{"formula": "orthorhombic LaYO₃", "sg": "Pnma, orthorhombic", "xc": "SevenNet-0+D3(BJ) (machine-learned potential)", "E_form [eV atom⁻¹]": -3.59}
{"formula": "Hf3NbC2Si2", "sg": "P3m1", "xc": "hybrid DFT (HSE06)", "remark": "doubtful: it includes the strain energy of another functional's geometry", "E_form [eV atom⁻¹]": -0.80}
{"formula": "Pd₄Cd₃Ag₂ intermetallic", "sg": "Immm, orthorhombic", "xc": "DFT (PBEsol)", "E_form [eV atom⁻¹]": -0.24}
{"formula": "Ba₂CdAsP", "sg": "Ima2, orthorhombic", "xc": "hybrid DFT (HSE06)", "E_form [eV atom⁻¹]": -1.01}
{"formula": "La₃Pt₃Ni intermetallic", "sg": "Imm2, orthorhombic", "xc": "DFT (PBEsol)", "E_form [eV atom⁻¹]": -0.90}
{"formula": "ScZrZn₂ intermetallic", "sg": "Cmcm, orthorhombic", "xc": "PET-OMAD-S (machine-learned potential)", "E_form [eV atom⁻¹]": -0.34}
{"formula": "lanthanum cobalt carbide (LaCoC₂)", "sg": "Cc, monoclinic", "xc": "MACE-MPA-0 (machine-learned potential)", "E_form [eV atom⁻¹]": -0.35}
{"formula": "SrCaB4C4", "sg": "I422", "xc": "hybrid DFT (HSE06)", "E_form [eV atom⁻¹]": -0.34}
{"formula": "La₂Cu₃Pd₃Ni₄ intermetallic", "sg": "Cmmm, orthorhombic", "xc": "hybrid DFT (HSE06)", "remark": "doubtful: it includes the strain energy of another functional's geometry", "E_form [eV atom⁻¹]": -0.38}
{"formula": "Lu₃Te₂SeH₃", "sg": "R32, rhombohedral", "xc": "SCAN+rVV10", "E_form [eV atom⁻¹]": -1.26}
{"formula": "Sn₃S₅Se", "sg": "P31m, trigonal", "xc": "r2SCAN+D3(BJ)", "E_form [eV atom⁻¹]": -0.57}
{"formula": "CuGa₄ intermetallic", "sg": "P3₁21, trigonal", "xc": "PET-OMat-S (machine-learned potential)", "E_form [eV atom⁻¹]": -0.02}